DFT results

rev-vdW-DF2 run on adsorbed H2O on Rh(211) bearing 1.7 preadsorbed 1,1,1,5,5,5-hexafluoroacetylacetonate (hfac) groups per nm², 1.78 nm² cell, hfac: hexafluoroacetylacetonate (remark: the layer rearranges into a lower form than its reference; the search may have missed a lower arrangement of the layer) finished: minimum adsorbate–surface O–Rh distance = 2.17 angstrom, maximum O-H bond length within the adsorbate = 1.00 angstrom